Calculated properties

With HSE06 on r2SCAN geometries, we obtain for an O atom (bonded to 2 In, 1 Ga and 1 Zn; 3.23 Å from the defect) at an O vacancy holding two H (charge 0; as two H on metals; the missing O was bonded to 1 Ga and 2 Zn; nearest metals Zn at 1.5 Å, Zn at 2.7 Å, Zn at 2.8 Å, Zn at 3.5 Å and Ga at 3.5 Å) in non-crystalline InGaZnO₄ (remark: such values missed their lab check; a learned potential made the glass; the structure isn't a minimum in HSE06; includes a lasting rearrangement of the glass) a ¹⁷O quadrupole coupling constant (C_Q) of -1.67 MHz.